Compound & Space group & Method & Computed direct band gap [eV] \\
\hline
CsAlO2 & Cmce & r²SCAN+U & 4.67 \\